Computed values

PBEsol gives Co1 Hf1 Mn1 (space group Imma) (remark: not the ground state) a near-Fermi-level density of states (DOS, window half-width ≈ 0.2 eV) of 1.124 states/eV per atom, a degree of spin polarisation around E_F of -6.11 % and a largest single-site spin moment (m_max) of 0.846 μ_B.
PBE+D3 gives In5 Sn1 (space group C2/m) (+1.5% (010) biaxial strain) a near-Fermi-level density of states (DOS, window half-width ≈ 0.2 eV) of 0.486 states/eV per atom.
r²SCAN predicts that 3R-NbS2 has a near-Fermi-level density of states (DOS, window half-width ≈ 0.2 eV) of 0.847 states/eV per atom and an average Fermi velocity of 2.441 10⁵ m/s.
PBEsol gives a nanosheet of Se4 Sn1 Zr1 (uniaxially strained in-plane by +2.4%, normal to a shortest lattice vector) a near-Fermi-level density of states (DOS, window half-width ≈ 0.2 eV) of 0.191 states/eV per atom, a strain-induced change in total energy of 3.604 meV per atom and a 2D uniaxial stress σ (positive in tension) of 1.197 N/m.
PBE gives Al1 Ru1 Ta1 Ti1 (space group Pmmm) (remark: doubtful: it relaxed to a cell whose proportions differ from the given one's by over 8%) a near-Fermi-level density of states (DOS, window half-width ≈ 0.2 eV) of 0.833 states/eV per atom and an average Fermi velocity of 3.596 10⁵ m/s.
rSCAN predicts that Hg2 Li1 Si2 (space group P4/mbm) has a near-Fermi-level density of states (DOS, window half-width ≈ 0.2 eV) of 0.366 states/eV per atom.
r²SCAN gives Ir2 Pt1 Si4 Ti1 (space group Pm) a near-Fermi-level density of states (DOS, window half-width ≈ 0.2 eV) of 0.441 states/eV per atom.
PBE+D3(BJ) predicts that Hf2TiSe6 (space group P-3m1) (remark: doubtful) has a near-Fermi-level density of states (DOS, window half-width ≈ 0.2 eV) of 0.152 states/eV per atom.
LDA gives cubic perovskite PbMoO3 (space group Pm-3m) (at 4 GPa) a near-Fermi-level density of states (DOS, window half-width ≈ 0.2 eV) of 0.391 states/eV per atom.
optB88-vdW predicts that PtNiSi2 (space group Pmn21) (-3% uniaxial strain along [010]) has a near-Fermi-level density of states (DOS, window half-width ≈ 0.2 eV) of 0.294 states/eV per atom.
r2SCAN+rVV10 gives Nb1 Se6 Sn2 (space group C2/m) (fixed NbPt2Se6 cell) a near-Fermi-level density of states (DOS, window half-width ≈ 0.2 eV) of 0.266 states/eV per atom.
PBE gives B2 CuPd (space group Pm-3m) (remark: doubtful) a near-Fermi-level density of states (DOS, window half-width ≈ 0.2 eV) of 0.682 states/eV per atom.